DFT results

| Formula | Space group | Functional | V/N [Å3/atom] |
|---|---|---|---|
| La2LuScO6 | P-6m2 | DFT-PBEsol | 19 |